Computed values

Calculations on As substituting for Si (site 1 of 2) in BaSrSi4 [P2/m] (1 in 16) with MS2 yield a D(E) averaged from about 0.4 eV below to about 0.4 eV above E_F of 0.255 states/eV per atom. With DFT (PBE), we obtain for the point defect V_Ta (q = 0) (next to 6 N) in Ta2Nb2CN3 [P3m1] (32-atom simulation cell) a D(E) averaged from about 0.4 eV below to about 0.4 eV above E_F of 0.353 states/eV per atom. With DFT (PBE), we obtain for the point defect As_Si (next to 3 Pb and 1 Si) in PbSi3 [R3m] (with 16.7% arsenic) a D(E) averaged from about 0.4 eV below to about 0.4 eV above E_F of 0.383 states/eV per atom. With DFT (PBEsol), we obtain for Pt3Ag2 [C2/m] a D(E) averaged from about 0.4 eV below to about 0.4 eV above E_F of 0.882 states/eV per atom. Calculations on Ba2TiRuO6 [P4/mmm] with RPBE+U yield a D(E) averaged from about 0.4 eV below to about 0.4 eV above E_F of 0.381 states/eV per atom. Calculations on Si3CGe2 [Cm] with r²SCAN+D3(BJ)-ATM yield a D(E) averaged from about 0.4 eV below to about 0.4 eV above E_F of 0.069 states/eV per atom. Calculations on the point defect V_C (q = 0) (next to 3 Si and 1 Sn) in GeSi2C2Sn [Cm] (36-atom simulation cell) with r2SCAN meta-GGA yield a D(E) averaged from about 0.4 eV below to about 0.4 eV above E_F of 0.139 states/eV per atom. With r2SCAN meta-GGA, we obtain for the point defect V_Ga (q = 0) in AuCu3-type LuGa3 (32-atom simulation cell) (remark: doubtful) a D(E) averaged from about 0.4 eV below to about 0.4 eV above E_F of 0.344 states/eV per atom. With optB88-vdW, we obtain for the point defect As_Sn (site 1 of 2) in Pd3Ag2CuSn2 [Pmm2] (with 12.5% arsenic) a D(E) averaged from about 0.4 eV below to about 0.4 eV above E_F of 0.400 states/eV per atom. Calculations on the point defect Sb_P (4-fold site) in a sheet of PTaC2 (substituted fraction x = 1/8) with optB88-vdW yield a D(E) averaged from about 0.4 eV below to about 0.4 eV above E_F of 0.276 states/eV per atom. With DFT (PBE), we obtain for a neutral Ga vacancy in Au5Ga [R32] (24-atom cell) a D(E) averaged from about 0.4 eV below to about 0.4 eV above E_F of 0.327 states/eV per atom. Calculations on In2AsBr3 [P4/mmm] with rSCAN yield a D(E) averaged from about 0.4 eV below to about 0.4 eV above E_F of 0.445 states/eV per atom.